gaseous IrHF2⁺ (quartet, cation of: difluorohydridoiridium) was studied in ωB97M-V//ωB97X-D3(BJ) (remark: the doublet is spin-contaminated, so the true gap may differ much), where its change in electronic energy from quartet to doublet equals 0.34 eV.